Relaxed structures from a DFT study of Cr on Si's site at the Si core of the basal 30° Shockley partial in SiC (P63mc)

They can include metastable forms and reference structures, such as a clean host or a free molecule. Learned potentials proposed many of the starting structures, and made any amorphous part.

The defect in the dipole's cell (C448CrSi447, charge -1, net moment 3 μB), relaxed in r2SCAN:
896
Lattice="19.1785 -20.1684 -0.681 18.2296 20.1684 0.7312 0 0 12.3107" pbc="T T T"
C 20.706 -0.309 0.019
Si 11.868 0.265 0.049
Si 17.144 0.312 0.037
Si 20.819 -2.196 0.141
C 15.393 -0.33 0.091
C 17.274 -17.956 0.184
Si 20.836 -17.332 0.191
C 20.889 -15.441 0.245
C 20.896 -5.352 0.246
Si 19.105 -4.727 0.233
C 19.05 -2.833 0.163
C 24.438 -2.794 0.197
Si 15.49 -2.219 0.197
Si 26.222 -2.124 0.218
C 15.555 -15.433 0.279
Si 19.113 -14.809 0.255
C 19.142 -12.913 0.288
C 24.502 -12.926 0.313
Si 15.584 -12.289 0.322
Si 20.925 -12.289 0.29
C 15.593 -10.404 0.324
C 20.932 -10.398 0.302
Si 17.368 -9.772 0.302
Si 22.713 -9.761 0.324
C 17.361 -7.879 0.286
C 22.705 -7.861 0.319
Si 15.582 -7.261 0.3
Si 20.918 -7.242 0.286
C 15.561 -5.376 0.274
Si 13.781 -4.757 0.313
Si 24.475 -4.689 0.285
C 13.74 -2.863 0.278
Si 10.249 -2.319 0.338
C 13.807 -12.904 0.362
C 10.257 -10.393 0.427
C 26.288 -10.403 0.384
Si 12.036 -9.777 0.376
C 12.033 -7.894 0.357
Si 10.252 -7.288 0.418
Si 26.285 -7.206 0.394
C 10.249 -5.415 0.422
C 26.281 -5.296 0.364
Si 28.07 -9.766 0.45
C 28.066 -7.856 0.476
Si 8.479 -4.786 0.496
Si 29.895 -4.7 0.536
C 8.486 -2.907 0.535
C 31.674 -5.353 0.592
C 29.944 -2.814 0.584
Si 4.998 -2.222 0.649
Si 8.667 0.247 0.592
C 3.22 -2.845 0.663
Si 31.756 -2.18 0.677
C 5.075 -0.327 0.747
C 31.916 -0.291 0.799
Si 3.326 0.312 0.774
Si 35.425 0.321 0.828
Si 30.157 0.341 0.878
C 3.427 2.203 0.87
Si 7.051 2.788 0.937
C 8.847 2.115 0.989
C 30.221 2.243 1.01
Si 33.741 2.844 0.951
C 7.09 4.685 0.995
Si 5.303 5.339 0.962
Si 7.111 7.862 1.04
Si 10.698 5.298 1.123
Si 32.016 5.372 1.064
C 10.689 7.212 1.124
Si 28.472 2.926 1.159
C 28.492 4.813 1.161
Si 26.713 5.409 1.25
C 26.708 7.294 1.235
Si 12.472 7.854 1.206
Si 28.487 7.898 1.173
C 12.464 9.754 1.215
Si 24.926 10.397 1.229
C 24.928 12.28 1.224
Si 12.472 12.924 1.246
C 24.985 2.264 1.326
C 12.496 4.684 1.26
C 23.175 4.758 1.328
Si 16.077 5.35 1.33
Si 21.403 5.373 1.347
C 16.051 7.246 1.285
C 21.381 7.267 1.312
Si 17.827 7.876 1.306
Si 23.153 7.896 1.287
C 17.817 9.766 1.293
C 23.148 9.777 1.267
Si 14.248 10.391 1.261
Si 19.596 10.399 1.293
C 14.253 12.29 1.28
C 19.603 12.293 1.299
Si 17.827 12.916 1.307
Si 23.158 12.907 1.27
C 17.853 14.805 1.336
C 23.174 14.791 1.3
Si 16.08 15.44 1.334
Si 21.41 15.431 1.335
C 14.339 2.19 1.426
C 19.702 2.217 1.435
Si 12.524 2.786 1.356
Si 17.917 2.837 1.432
Si 23.222 2.867 1.382
C 17.863 4.727 1.362
C 16.134 17.335 1.393
Si 17.922 17.965 1.412
C 23.342 -0.289 1.535
Si 19.806 0.321 1.543
Si 25.1 0.367 1.495
C 18.009 19.86 1.489
C 18.056 -0.321 1.58
Si 14.451 0.298 1.604
C 19.934 -17.959 1.715
Si 18.168 -17.329 1.732
C 16.391 -2.846 1.735
C 21.727 -2.82 1.701
Si 18.149 -2.209 1.691
Si 23.503 -2.171 1.702
C 12.662 -0.352 1.697
C 18.217 -15.439 1.788
Si 16.446 -14.806 1.818
Si 21.793 -14.814 1.794
C 21.819 -12.915 1.826
Si 18.251 -12.29 1.832
Si 23.606 -12.292 1.849
C 18.26 -10.401 1.839
Si 20.038 -9.767 1.838
C 14.694 -7.881 1.848
C 20.03 -7.872 1.826
Si 18.247 -7.252 1.818
C 18.224 -5.365 1.783
C 23.579 -5.337 1.822
Si 16.441 -4.739 1.795
Si 21.782 -4.714 1.779
C 27.201 -2.711 1.834
Si 12.827 -2.235 1.809
C 16.472 -12.912 1.852
Si 12.922 -12.279 1.912
C 12.927 -10.399 1.906
C 23.61 -10.396 1.869
Si 14.701 -9.773 1.866
Si 25.393 -9.758 1.914
C 25.387 -7.848 1.921
Si 12.913 -7.268 1.884
Si 23.597 -7.229 1.862
C 12.893 -5.38 1.868
Si 11.113 -4.76 1.944
Si 27.188 -4.643 1.912
Si 9.364 -9.778 1.975
C 9.362 -7.9 1.962
Si 7.589 -7.278 2.022
Si 28.964 -7.22 2.032
C 7.598 -5.402 2.045
C 28.974 -5.317 2.048
C 11.066 -2.833 1.952
Si 5.838 -4.751 2.104
Si 7.665 -2.26 2.117
Si 29.074 -2.16 2.126
Si 32.578 -4.718 2.154
C 5.876 -2.857 2.162
C 32.631 -2.822 2.219
Si 2.348 -2.208 2.213
C 7.827 -0.368 2.195
Si 34.43 -2.198 2.259
C 2.423 -0.313 2.29
Si 0.669 0.319 2.311
Si 6.026 0.287 2.276
C 29.432 -0.357 2.389
C 34.529 -0.305 2.356
Si 32.765 0.328 2.382
C 6.126 2.175 2.443
Si 4.344 2.82 2.427
Cr 27.671 0.439 2.457
C 32.851 2.22 2.486
C 4.395 4.713 2.485
Si 9.781 2.727 2.62
Si 31.092 2.858 2.552
C 9.791 4.646 2.625
C 31.127 4.751 2.609
Si 8.001 5.31 2.558
C 8.008 7.222 2.584
C 27.595 2.409 2.706
Si 29.366 5.408 2.69
C 29.377 7.292 2.703
Si 9.792 7.851 2.652
C 9.786 9.755 2.679
Si 11.568 10.394 2.745
Si 25.852 2.91 2.837
C 25.813 4.8 2.806
Si 13.395 5.329 2.801
C 13.374 7.231 2.761
C 24.038 7.287 2.825
Si 15.154 7.866 2.812
Si 20.492 7.885 2.849
Si 25.817 7.898 2.779
C 15.143 9.759 2.807
C 20.485 9.772 2.831
C 25.814 9.776 2.76
Si 16.925 10.395 2.829
Si 22.262 10.402 2.811
C 11.569 12.3 2.77
C 16.931 12.292 2.841
C 22.267 12.291 2.811
Si 15.152 12.917 2.829
Si 20.495 12.915 2.839
C 11.606 2.135 2.898
C 22.349 2.232 2.941
C 15.19 4.714 2.87
C 20.523 4.738 2.899
Si 18.745 5.361 2.894
Si 24.051 5.4 2.851
C 18.719 7.256 2.852
C 15.177 14.809 2.858
C 20.517 14.802 2.868
Si 18.749 15.436 2.885
C 18.796 17.33 2.941
C 17.035 2.206 2.981
Si 15.239 2.824 2.954
Si 20.575 2.847 2.96
C 15.402 -0.334 3.135
C 20.692 -0.311 3.101
C 25.905 -0.275 3.063
Si 17.149 0.31 3.094
Si 22.444 0.334 3.06
C 19.046 -2.834 3.244
Si 20.812 -2.198 3.22
C 17.274 -17.956 3.262
Si 20.837 -17.333 3.266
C 20.889 -15.442 3.323
Si 19.114 -14.809 3.332
C 15.562 -5.376 3.348
C 20.894 -5.354 3.325
Si 19.104 -4.728 3.311
C 13.741 -2.867 3.335
C 24.426 -2.805 3.276
Si 15.491 -2.223 3.261
Si 26.207 -2.103 3.301
Si 11.792 0.254 3.297
C 15.555 -15.433 3.356
C 13.808 -12.903 3.439
C 19.142 -12.913 3.366
C 24.5 -12.923 3.39
Si 15.584 -12.289 3.398
Si 20.925 -12.289 3.367
C 15.593 -10.403 3.399
C 20.932 -10.398 3.38
Si 17.369 -9.772 3.379
Si 22.713 -9.762 3.402
C 12.033 -7.893 3.434
C 17.362 -7.879 3.362
C 22.704 -7.863 3.397
Si 15.582 -7.262 3.377
Si 20.918 -7.243 3.364
C 26.278 -5.301 3.439
Si 13.782 -4.759 3.386
Si 24.47 -4.692 3.362
C 10.256 -10.391 3.505
C 26.287 -10.403 3.462
Si 12.036 -9.777 3.451
Si 28.07 -9.766 3.528
Si 10.252 -7.289 3.486
Si 26.284 -7.208 3.47
C 10.247 -5.417 3.493
C 28.066 -7.856 3.553
Si 8.476 -4.792 3.585
Si 29.891 -4.7 3.625
C 8.474 -2.918 3.646
Si 10.229 -2.317 3.598
C 31.672 -5.352 3.671
C 3.221 -2.844 3.734
C 29.936 -2.813 3.692
Si 5 -2.222 3.718
Si 31.744 -2.181 3.766
C 5.084 -0.327 3.79
Si 3.331 0.312 3.831
Si 8.594 0.262 3.841
C 31.88 -0.29 3.928
Si 35.426 0.322 3.907
C 3.43 2.202 3.945
Si 30.111 0.353 3.965
Si 7.037 2.803 4.021
Si 33.74 2.845 4.028
Si 5.3 5.344 4.041
C 8.812 2.138 4.085
C 30.208 2.242 4.096
C 7.082 4.695 4.074
Si 32.017 5.373 4.14
Si 7.111 7.862 4.117
C 10.218 -0.507 4.161
Si 28.462 2.922 4.21
C 28.488 4.807 4.249
Si 10.7 5.298 4.197
C 10.69 7.212 4.2
C 12.502 4.688 4.331
Si 26.71 5.41 4.319
C 26.709 7.295 4.313
Si 12.472 7.853 4.283
Si 28.487 7.902 4.25
C 12.464 9.753 4.293
C 23.148 9.778 4.345
Si 14.248 10.391 4.339
Si 24.927 10.398 4.306
C 24.929 12.281 4.3
Si 12.471 12.925 4.323
Si 23.159 12.908 4.345
C 24.977 2.262 4.407
Si 12.537 2.796 4.428
C 17.862 4.725 4.441
C 23.174 4.758 4.406
Si 16.075 5.348 4.409
Si 21.402 5.374 4.425
C 16.05 7.245 4.363
C 21.38 7.267 4.39
Si 17.827 7.876 4.384
Si 23.152 7.897 4.364
C 17.817 9.766 4.371
Si 19.596 10.399 4.371
C 14.253 12.291 4.358
C 19.603 12.293 4.377
Si 17.827 12.916 4.385
C 17.853 14.805 4.415
C 23.174 14.792 4.373
Si 16.08 15.44 4.412
Si 21.41 15.431 4.41
Si 25.059 0.362 4.529
C 14.356 2.191 4.498
C 19.699 2.216 4.516
Si 17.914 2.835 4.511
Si 23.217 2.867 4.458
C 16.134 17.334 4.471
Si 17.923 17.965 4.49
C 23.314 -0.292 4.626
Si 19.794 0.32 4.625
C 18.008 19.859 4.569
C 18.037 -0.32 4.662
Si 14.537 0.297 4.667
C 19.937 -17.959 4.792
Si 18.169 -17.329 4.809
C 16.38 -2.843 4.814
C 21.721 -2.824 4.78
Si 18.141 -2.209 4.769
Si 23.492 -2.173 4.774
C 12.847 -0.367 4.753
C 18.218 -15.439 4.866
Si 16.446 -14.805 4.896
Si 21.79 -14.81 4.872
C 16.472 -12.911 4.929
C 21.818 -12.913 4.904
Si 18.251 -12.289 4.91
Si 23.606 -12.293 4.928
C 18.259 -10.401 4.917
C 23.609 -10.396 4.948
Si 14.707 -9.778 4.944
Si 20.038 -9.767 4.916
C 14.705 -7.893 4.925
C 20.029 -7.872 4.904
Si 18.246 -7.252 4.896
Si 23.596 -7.231 4.941
C 12.927 -5.419 4.946
C 18.22 -5.364 4.862
C 23.577 -5.34 4.901
Si 16.435 -4.738 4.873
Si 21.78 -4.717 4.857
C 27.189 -2.734 4.907
Si 12.873 -2.262 4.883
Si 12.924 -12.276 4.989
C 12.929 -10.396 4.983
Si 25.393 -9.758 4.992
C 9.364 -7.892 5.041
C 25.387 -7.848 4.999
Si 12.93 -7.288 4.961
Si 11.153 -4.839 5.019
Si 27.183 -4.654 4.986
C 11.167 -3.009 5.021
Si 9.365 -9.774 5.053
Si 7.588 -7.28 5.101
Si 28.963 -7.224 5.111
C 7.59 -5.406 5.125
C 28.969 -5.325 5.128
Si 5.829 -4.757 5.183
Si 32.582 -4.721 5.231
C 5.844 -2.87 5.241
Si 7.602 -2.252 5.198
Si 29.015 -2.147 5.211
C 32.639 -2.827 5.294
Si 2.355 -2.209 5.29
Si 34.434 -2.199 5.336
C 7.615 -0.358 5.295
C 2.442 -0.313 5.366
C 34.537 -0.305 5.434
Si 0.678 0.318 5.387
Si 5.93 0.303 5.367
C 29.155 -0.261 5.485
Si 32.782 0.332 5.459
C 6.102 2.189 5.523
Si 4.334 2.832 5.507
C 32.853 2.223 5.564
Si 31.095 2.862 5.625
C 4.389 4.721 5.563
Si 8.002 5.311 5.635
Si 9.8 2.74 5.687
C 9.796 4.653 5.702
C 31.129 4.753 5.686
C 8.008 7.222 5.662
Si 9.792 7.85 5.73
C 27.587 2.373 5.776
Si 29.371 5.419 5.761
C 13.373 7.229 5.84
C 29.379 7.298 5.779
C 9.787 9.755 5.757
C 25.816 9.779 5.837
Si 11.569 10.394 5.822
C 11.568 12.3 5.848
C 10.244 -0.516 5.9
Si 25.832 2.924 5.903
C 25.82 4.798 5.883
Si 13.393 5.326 5.882
Si 24.051 5.399 5.927
C 18.719 7.256 5.93
C 24.041 7.285 5.902
Si 15.153 7.866 5.89
Si 20.493 7.884 5.927
Si 25.818 7.901 5.856
C 15.143 9.759 5.884
C 20.485 9.771 5.909
Si 16.925 10.395 5.907
Si 22.262 10.402 5.889
C 16.931 12.291 5.919
C 22.268 12.292 5.889
Si 15.152 12.916 5.906
Si 20.496 12.915 5.916
C 15.179 14.807 5.936
C 20.519 14.803 5.946
C 11.637 2.154 5.957
C 22.349 2.231 6.022
Si 15.235 2.823 6.035
Si 20.575 2.847 6.04
C 15.188 4.713 5.951
C 20.524 4.737 5.977
Si 18.745 5.361 5.972
Si 18.75 15.437 5.962
C 18.8 17.331 6.018
C 25.929 -0.285 6.07
Si 22.436 0.335 6.139
Si 27.577 0.553 6.125
C 17.033 2.206 6.064
C 15.393 -0.33 6.247
C 20.689 -0.312 6.185
Si 11.868 0.265 6.204
Si 17.144 0.311 6.194
C 17.274 -17.955 6.339
Si 20.836 -17.332 6.345
C 19.045 -2.835 6.321
Si 20.811 -2.199 6.298
C 15.555 -15.432 6.435
C 20.889 -15.441 6.4
Si 19.114 -14.808 6.41
C 19.142 -12.912 6.443
Si 20.925 -12.289 6.445
C 17.362 -7.879 6.441
Si 20.917 -7.243 6.442
C 15.561 -5.376 6.43
C 20.893 -5.354 6.403
Si 19.103 -4.729 6.389
Si 24.469 -4.695 6.439
C 13.74 -2.863 6.434
C 24.424 -2.802 6.351
Si 15.49 -2.219 6.353
Si 26.202 -2.134 6.361
C 13.807 -12.903 6.517
C 24.502 -12.926 6.468
Si 15.585 -12.288 6.477
C 15.593 -10.403 6.479
C 20.932 -10.398 6.458
C 26.287 -10.404 6.54
Si 12.036 -9.776 6.531
Si 17.369 -9.772 6.457
Si 22.713 -9.762 6.48
C 12.033 -7.893 6.512
C 22.704 -7.862 6.476
Si 15.582 -7.261 6.455
Si 26.283 -7.209 6.549
C 26.277 -5.301 6.519
Si 13.781 -4.757 6.469
Si 10.249 -2.319 6.493
C 10.257 -10.391 6.583
Si 28.07 -9.767 6.606
C 28.065 -7.857 6.632
Si 10.252 -7.288 6.573
C 10.249 -5.415 6.577
C 31.672 -5.35 6.747
Si 8.479 -4.786 6.651
Si 29.892 -4.696 6.693
C 8.486 -2.907 6.691
C 29.939 -2.8 6.749
Si 8.667 0.247 6.747
C 3.221 -2.845 6.818
Si 4.999 -2.222 6.804
Si 31.753 -2.189 6.834
C 5.076 -0.327 6.902
Si 3.327 0.313 6.929
C 31.883 -0.295 6.976
Si 30.141 0.346 7.038
Si 35.427 0.322 6.983
C 3.427 2.203 7.025
C 8.848 2.115 7.144
Si 7.051 2.788 7.092
Si 33.741 2.846 7.106
Si 5.303 5.339 7.118
C 30.205 2.244 7.167
C 7.09 4.685 7.15
Si 32.018 5.374 7.219
Si 7.111 7.862 7.195
Si 28.478 2.968 7.29
C 28.492 4.827 7.318
Si 10.698 5.297 7.278
C 10.689 7.212 7.279
Si 28.488 7.902 7.328
C 12.496 4.684 7.415
Si 26.71 5.417 7.398
C 16.051 7.246 7.44
C 26.709 7.297 7.389
Si 12.472 7.854 7.361
Si 23.155 7.895 7.443
C 12.464 9.754 7.371
C 17.817 9.766 7.448
C 23.149 9.776 7.423
Si 14.248 10.391 7.416
Si 19.596 10.399 7.449
Si 24.927 10.397 7.384
C 14.253 12.291 7.435
C 24.928 12.28 7.379
Si 12.471 12.925 7.401
Si 23.158 12.907 7.425
C 24.995 2.253 7.483
Si 12.524 2.786 7.511
Si 23.222 2.863 7.537
C 17.863 4.727 7.518
C 23.181 4.754 7.484
Si 16.077 5.35 7.486
Si 21.404 5.372 7.503
C 21.383 7.265 7.468
Si 17.828 7.876 7.462
C 19.603 12.293 7.455
Si 17.827 12.916 7.462
C 17.853 14.805 7.492
C 23.174 14.791 7.455
Si 16.081 15.439 7.489
Si 21.41 15.431 7.49
C 16.135 17.334 7.548
Si 25.072 0.353 7.615
C 14.339 2.19 7.582
C 19.701 2.217 7.594
Si 17.916 2.837 7.59
Si 17.924 17.965 7.567
C 18.01 19.86 7.645
C 18.053 -0.321 7.741
C 23.338 -0.297 7.702
Si 19.802 0.321 7.706
Si 18.148 -2.21 7.848
Si 14.451 0.298 7.76
C 19.935 -17.958 7.87
Si 18.169 -17.327 7.886
C 18.218 -15.438 7.943
Si 21.793 -14.814 7.949
C 18.224 -5.365 7.94
Si 21.78 -4.716 7.936
C 16.391 -2.846 7.892
C 21.726 -2.822 7.859
Si 23.499 -2.179 7.856
C 12.661 -0.352 7.852
Si 16.447 -14.804 7.973
C 16.473 -12.911 8.007
C 21.819 -12.915 7.982
Si 18.252 -12.289 7.987
Si 23.606 -12.293 8.005
C 18.26 -10.401 7.995
C 23.609 -10.396 8.025
Si 14.702 -9.772 8.022
Si 20.038 -9.767 7.994
C 14.694 -7.881 8.003
C 20.03 -7.872 7.983
Si 12.913 -7.268 8.039
Si 18.247 -7.252 7.974
Si 23.596 -7.228 8.02
C 12.893 -5.38 8.024
C 23.579 -5.335 7.981
Si 16.44 -4.739 7.951
C 27.205 -2.721 7.978
Si 12.827 -2.235 7.965
Si 12.924 -12.277 8.067
C 12.928 -10.398 8.061
Si 9.364 -9.777 8.131
Si 25.393 -9.758 8.07
C 9.362 -7.9 8.118
C 25.386 -7.848 8.077
Si 11.113 -4.76 8.1
Si 27.189 -4.651 8.062
C 11.066 -2.833 8.107
Si 7.589 -7.278 8.178
Si 28.964 -7.222 8.187
C 7.598 -5.402 8.201
C 28.974 -5.319 8.203
Si 5.838 -4.751 8.26
Si 32.581 -4.72 8.309
C 5.876 -2.856 8.317
Si 7.665 -2.26 8.272
Si 29.054 -2.157 8.29
C 32.635 -2.825 8.372
Si 2.349 -2.208 8.368
Si 34.433 -2.199 8.413
C 7.827 -0.368 8.35
C 2.425 -0.313 8.444
Si 6.026 0.287 8.431
C 34.529 -0.305 8.508
Si 0.672 0.32 8.465
Si 32.768 0.331 8.54
Si 27.641 0.547 8.496
C 29.285 -0.293 8.583
C 6.126 2.175 8.598
C 32.85 2.222 8.639
Si 4.345 2.82 8.582
C 4.395 4.713 8.64
Si 31.094 2.861 8.71
Si 8.001 5.31 8.714
C 8.008 7.222 8.74
Si 9.781 2.727 8.775
C 9.791 4.646 8.781
C 31.128 4.752 8.763
Si 29.37 5.415 8.849
Si 9.792 7.851 8.808
C 9.787 9.755 8.834
C 27.624 2.367 8.856
C 13.374 7.231 8.916
C 29.378 7.295 8.859
Si 25.819 7.899 8.935
C 25.815 9.776 8.915
Si 11.569 10.394 8.9
C 11.569 12.3 8.925
Si 25.855 2.914 8.989
C 15.189 4.714 9.026
C 25.829 4.79 8.958
Si 13.395 5.33 8.956
Si 18.746 5.36 9.05
Si 24.056 5.394 9.006
C 18.72 7.255 9.008
C 24.043 7.281 8.98
Si 15.154 7.867 8.967
Si 20.494 7.884 9.004
C 15.143 9.759 8.962
C 20.485 9.771 8.986
Si 16.925 10.395 8.984
Si 22.262 10.401 8.966
C 16.932 12.291 8.996
C 22.267 12.29 8.967
Si 15.152 12.917 8.984
Si 20.495 12.914 8.994
C 15.179 14.808 9.013
C 20.517 14.801 9.024
Si 18.749 15.436 9.04
C 11.606 2.135 9.053
C 17.034 2.206 9.137
C 22.355 2.231 9.098
Si 15.238 2.824 9.11
Si 20.577 2.847 9.117
C 20.526 4.736 9.055
C 18.798 17.33 9.096
C 26.064 -0.244 9.166
Si 22.455 0.336 9.224
C 15.4 -0.334 9.292
C 20.702 -0.31 9.263
Si 17.147 0.311 9.252
C 17.276 -17.955 9.414
Si 20.837 -17.332 9.422
C 19.049 -2.833 9.401
C 24.449 -2.786 9.426
Si 15.49 -2.223 9.418
Si 20.816 -2.197 9.378
Si 26.241 -2.114 9.448
C 15.556 -15.431 9.51
C 20.89 -15.442 9.478
Si 19.114 -14.809 9.488
C 19.142 -12.913 9.521
C 24.5 -12.923 9.546
Si 20.925 -12.289 9.523
C 20.932 -10.398 9.536
Si 17.369 -9.772 9.534
C 17.361 -7.879 9.518
Si 15.582 -7.262 9.533
Si 20.918 -7.242 9.521
C 15.562 -5.376 9.504
C 20.895 -5.353 9.482
Si 13.782 -4.759 9.541
Si 19.104 -4.727 9.468
Si 24.479 -4.686 9.516
C 13.741 -2.868 9.49
Si 11.791 0.254 9.453
C 13.808 -12.902 9.594
Si 15.585 -12.289 9.554
C 15.593 -10.403 9.554
C 26.287 -10.403 9.618
Si 12.036 -9.777 9.607
Si 22.714 -9.762 9.558
C 12.033 -7.893 9.589
C 22.705 -7.862 9.554
Si 10.252 -7.289 9.642
Si 26.285 -7.208 9.626
C 10.247 -5.417 9.648
C 26.282 -5.298 9.594
C 10.256 -10.391 9.661
Si 28.07 -9.766 9.683
C 28.066 -7.856 9.708
Si 8.476 -4.792 9.74
C 31.673 -5.351 9.825
Si 29.893 -4.699 9.776
C 8.474 -2.918 9.801
C 29.94 -2.806 9.836
Si 10.228 -2.318 9.754
C 3.221 -2.844 9.89
Si 5 -2.222 9.873
Si 31.752 -2.185 9.919
C 5.085 -0.327 9.945
Si 3.331 0.312 9.986
Si 8.594 0.262 9.996
C 31.878 -0.293 10.066
Si 35.432 0.323 10.058
Si 30.118 0.351 10.131
C 3.43 2.202 10.1
C 8.812 2.138 10.241
Si 7.036 2.803 10.177
Si 33.743 2.848 10.182
C 7.082 4.695 10.23
Si 5.3 5.344 10.196
C 10.218 -0.507 10.316
C 30.214 2.241 10.251
Si 32.018 5.374 10.297
Si 7.111 7.862 10.273
Si 28.478 2.92 10.384
C 28.489 4.8 10.399
Si 10.699 5.298 10.352
C 10.69 7.212 10.355
Si 12.472 7.853 10.439
Si 28.488 7.902 10.407
C 12.464 9.753 10.448
C 12.502 4.688 10.486
Si 26.714 5.409 10.481
C 16.051 7.245 10.518
C 21.383 7.265 10.545
C 26.71 7.292 10.467
Si 17.827 7.876 10.539
Si 23.155 7.894 10.521
C 17.817 9.765 10.526
C 23.149 9.776 10.5
Si 14.248 10.391 10.494
Si 19.596 10.399 10.526
Si 24.927 10.397 10.462
C 14.253 12.291 10.513
C 19.603 12.292 10.532
C 24.929 12.281 10.456
Si 12.471 12.925 10.479
Si 17.827 12.916 10.54
Si 23.159 12.908 10.501
C 23.174 14.792 10.528
C 25.002 2.263 10.557
Si 12.537 2.796 10.583
Si 23.229 2.864 10.614
C 17.862 4.725 10.596
C 23.182 4.754 10.561
Si 16.075 5.348 10.564
Si 21.406 5.372 10.581
C 17.854 14.805 10.57
Si 16.081 15.439 10.567
Si 21.41 15.431 10.566
C 16.136 17.333 10.624
Si 17.924 17.965 10.644
Si 25.142 0.375 10.69
C 14.355 2.191 10.654
C 19.7 2.216 10.67
Si 17.914 2.835 10.667
C 18.012 19.859 10.721
C 18.039 -0.319 10.817
C 23.38 -0.285 10.765
Si 14.535 0.297 10.822
Si 19.797 0.32 10.781
C 19.937 -17.96 10.947
C 21.736 -2.817 10.934
Si 18.142 -2.208 10.925
Si 23.514 -2.169 10.931
C 12.846 -0.367 10.909
Si 18.169 -17.33 10.965
C 18.218 -15.439 11.021
Si 21.79 -14.81 11.028
C 18.221 -5.363 11.017
Si 16.436 -4.737 11.029
Si 21.785 -4.712 11.013
C 16.381 -2.842 10.97
Si 12.873 -2.262 11.039
Si 16.446 -14.806 11.052
C 16.472 -12.911 11.085
C 21.818 -12.913 11.06
Si 12.923 -12.278 11.144
Si 18.251 -12.29 11.065
Si 23.606 -12.292 11.083
C 12.928 -10.397 11.139
C 18.259 -10.401 11.072
C 23.61 -10.396 11.103
Si 14.706 -9.778 11.099
Si 20.038 -9.767 11.072
Si 25.394 -9.757 11.147
C 14.705 -7.894 11.081
C 20.028 -7.871 11.06
Si 12.929 -7.288 11.117
Si 18.245 -7.252 11.052
Si 23.598 -7.226 11.096
C 12.927 -5.42 11.101
C 23.583 -5.332 11.055
Si 27.189 -4.652 11.142
C 27.201 -2.728 11.061
Si 9.366 -9.774 11.209
C 9.364 -7.892 11.196
C 25.388 -7.846 11.155
Si 11.153 -4.839 11.174
C 11.166 -3.009 11.177
Si 7.588 -7.28 11.257
Si 28.964 -7.224 11.265
C 7.59 -5.406 11.281
C 28.973 -5.325 11.28
Si 5.828 -4.757 11.338
Si 32.583 -4.721 11.387
C 5.844 -2.87 11.397
C 32.642 -2.828 11.448
Si 7.602 -2.252 11.354
Si 2.355 -2.209 11.446
Si 29.033 -2.142 11.365
Si 34.436 -2.198 11.489
C 7.615 -0.358 11.45
C 2.442 -0.313 11.521
Si 0.678 0.318 11.542
Si 5.929 0.303 11.522
C 29.199 -0.269 11.622
C 34.546 -0.305 11.579
Si 32.793 0.333 11.604
C 6.102 2.189 11.679
C 32.859 2.225 11.713
Si 4.334 2.832 11.662
C 4.389 4.721 11.719
Si 9.8 2.74 11.843
Si 31.101 2.863 11.788
C 31.131 4.754 11.839
Si 8.002 5.311 11.791
C 8.008 7.222 11.817
C 27.6 2.366 11.928
C 9.796 4.653 11.858
Si 29.369 5.411 11.923
C 29.378 7.294 11.933
Si 9.793 7.85 11.886
C 9.787 9.755 11.912
C 25.824 4.794 12.039
Si 13.393 5.326 12.037
C 13.373 7.229 11.995
Si 15.153 7.866 12.045
Si 25.819 7.899 12.013
C 15.143 9.758 12.039
C 25.816 9.777 11.992
Si 11.569 10.394 11.978
Si 22.262 10.402 12.043
C 11.569 12.299 12.003
C 22.268 12.292 12.044
C 10.244 -0.516 12.056
C 11.637 2.154 12.113
Si 25.845 2.919 12.071
C 15.188 4.713 12.106
C 20.526 4.737 12.131
Si 18.746 5.361 12.126
Si 24.054 5.396 12.086
C 18.72 7.256 12.085
C 24.042 7.284 12.058
Si 20.494 7.884 12.081
C 20.485 9.771 12.064
Si 16.925 10.394 12.062
C 16.932 12.291 12.074
Si 15.152 12.916 12.062
Si 20.496 12.915 12.071
C 15.18 14.807 12.091
C 20.518 14.803 12.101
Si 18.75 15.437 12.118
C 17.032 2.207 12.218
C 22.356 2.232 12.171
Si 15.235 2.823 12.19
Si 20.579 2.847 12.192
C 18.8 17.332 12.174
C 25.993 -0.268 12.255
Si 22.464 0.337 12.288
Si 27.668 0.555 12.348
